Simulation summary

With a dielectric-dependent hybrid+SOC, we obtain for the interface of lead metastannate with strontium stannate, coherently strained to (001)-oriented SrSnO$_{3}$ a valence band offset E$_{v}$(first layer) − E$_{v}$(second layer) of 1.23 eV, a calculated band gap of the first layer of 3.01 eV and a calculated band gap of the second layer of 4.28 eV.
With r2SCAN+rVV10, we obtain for InOCl on InSe an interlayer binding energy of 9.21 meV/Å², a d$_{int}$ of 3.38 angstrom and a potential step due to the interface dipole of -0.0172 eV.
With r2SCAN+rVV10 with HSE06 band edges, we obtain for cubic HoTl(110) on top of tetragonal barium tungstate (101) (remark: this method failed a lab check: a barrier's change between two metals on one substrate; 4f levels left out) an electron injection barrier of 0.832 eV and a hole injection barrier of 5.38 eV.
Calculations on monoclinic Nb$_{2}$Se$_{3}$(10$\bar{1}$) deposited on cubic barium fluoride (110) with r2SCAN+rVV10 yield a smallest cross-interface atomic separation of 2.08 angstrom and an interface dipole potential step ΔV of 1.19 eV.